Simulation summary

Q: What does HSE06 hybrid DFT give for Zn2Ir2La (space group I4/mmm)?
A: The lowest optical phonon at the zone centre (negative if imaginary) is 50.14 cm⁻¹.

Q: What does PET-OMat-S (machine-learned potential) give for MnSi2 (space group P4/mmm)?
A: The lowest optical phonon at the zone centre (negative if imaginary) is 165.0 cm⁻¹.

Q: What does MACE-MPA-0 (machine-learned potential) give for Y5Pt4 (space group C2/m)?
A: The lowest optical phonon at the zone centre (negative if imaginary) is 48.61 cm⁻¹.

Task: estimate the SevenNet-0 (machine-learned potential) result for InGaAl2O6 (space group Cm) (remark: doubtful: it relaxed to a cell whose proportions differ from the given one's by over 8%).
Answer: lowest optical phonon at the zone centre (negative if imaginary) 70.97 cm⁻¹

Q: What does r2SCAN meta-GGA give for Cd3ZnSeTe3 (space group P3m1)?
A: The lowest optical phonon at the zone centre (negative if imaginary) is 24.05 cm⁻¹.

Q: What does SevenNet-l3i5 (machine-learned potential) give for Zr2Mn2CGe2 (space group I4/mmm)?
A: The lowest optical phonon at the zone centre (negative if imaginary) is 78.55 cm⁻¹.

Task: estimate the PET-OMat-S+D3(BJ) (machine-learned potential) result for Ba2Ni3O8 (space group C2/m).
Answer: lowest optical phonon at the zone centre (negative if imaginary) -242.9 cm⁻¹

Task: estimate the DFT (PBEsol) result for Cs3SF (space group Pm-3m).
Answer: lowest optical phonon at the zone centre (negative if imaginary) -34.71 cm⁻¹, mean electronic relative permittivity 3.861, onset of strong absorption (10 per μm) 2.846 eV, reflectance at 589 nm 16.08 %, refractive index at 589 nm 2.338 and extinction coefficient at 589 nm 0.045

Q: What does MACE-MPA-0 (machine-learned potential) give for Re3V4 (space group R-3m)?
A: The lowest optical phonon at the zone centre (negative if imaginary) is 134.1 cm⁻¹.

Task: estimate the EAM (force field) result for Al4Ag5 (space group P63/mcm).
Answer: lowest optical phonon at the zone centre (negative if imaginary) -33.01 cm⁻¹

Task: estimate the DFT (PBEsol) result for Y4H11F (space group Cm).
Answer: lowest optical phonon at the zone centre (negative if imaginary) 94.74 cm⁻¹

Task: estimate the MACE-MPA-0 (machine-learned potential) result for PtSrO3 (space group Imma).
Answer: lowest optical phonon at the zone centre (negative if imaginary) 13.96 cm⁻¹

Q: What does SevenNet-0 (machine-learned potential) give for Y2W (space group I4/mmm) (at 8 GPa)?
A: The lowest optical phonon at the zone centre (negative if imaginary) is 103.2 cm⁻¹.

Task: estimate the SevenNet-l3i5 (machine-learned potential) result for VCo7 (space group P-6m2).
Answer: lowest optical phonon at the zone centre (negative if imaginary) 83.11 cm⁻¹

Q: What does PET-MAD-S 1.6 (machine-learned potential) give for Nb4N3 (space group R-3m)?
A: The lowest optical phonon at the zone centre (negative if imaginary) is 81.60 cm⁻¹.

Q: What does r2SCAN+D3(BJ) give for C26H16 (space group P-1) (at 1 gigapascals)?
A: The lowest optical phonon at the zone centre (negative if imaginary) is 55.86 cm⁻¹.